Calculated properties

According to r²SCAN+rVV10, Cs2Na2CeS4 in C2/m has an avg. Bader charge (Cs) of 0.79 e, an avg. Bader charge (Na) of 0.81 e, an avg. Bader charge (Ce) of 1.97 e and an avg. Bader charge (S) of -1.29 e.